First-principles data

Q: What does r2SCAN on HSE06 geometries give for a beryllium–beryllium defect pair (BeGa–BeGa) in wurtzite gallium nitride (P6₃mc) (charge -1, spin 1/2, about Cs symmetry, nucleus: Be with 3 N at 1.70 to 1.72 Å, part of the defect, 2.71 Å from the atom with the most spin)?
A: The isotropic ⁹Be hyperfine coupling a is 1.81 MHz, the axial ⁹Be hyperfine coupling b (A∥ = a + 2b) is -0.54 MHz, the quadrupole coupling eQVzz/h of ⁹Be is 2.04 MHz and the net spin on the atom (in its Voronoi cell) is 0.008 electrons.

Task: estimate the rev-vdW-DF2 result for the reaction Cu(CH3C(O)CHC(CH2)O)(P(CH3)3)* → Cu(P(CH3)3)* + CH3C(O)CHC(CH2)O* on Al/Cu-terminated η2-CuAl(001) (axes b < c < a) (remark: this method missed its lab check; a bond is so stretched that an adsorbate may be little more than its pieces).
Answer: activation barrier from the adsorbed reactant 0.14 eV

Q: What does r2SCAN give for chlorine trapped by the carbon vacancy in orthorhombic Mo₂C (dimolybdenum carbide) (Pbcn) (Cl in 6-fold Mo coordination) (remark: not checked against measurements; the lowest interstitial has a host atom off its site, which may take a high barrier to reach; in the undisturbed crystal it would dissolve less, bind to vacancies more strongly and perhaps move faster)?
A: The binding energy of interstitial Cl to the vacancy (positive if they attract, without zero-point energy) is 1.46 eV and the binding energy of interstitial Cl to the vacancy (positive if they attract, with zero-point energy) is 1.46 eV.

Task: estimate the r2SCAN result for C diffusion along the coincidence interface of Rh(111) with TiN(001) (16:11 coincidence cell, rotation angle 4.3°, TiN strained by 2.4% and -0.8%) (remark: this method missed its lab check; an idealized interface).
Answer: activation energy including any defect formation (along [-101]) 1.31 eV, activation energy including any defect formation (along [1-21]) 1.31 eV, activation energy in the easiest direction minus the bulk's -0.30 eV and activation energy in the easiest direction minus the bulk's, plus the segregation energy -0.97 eV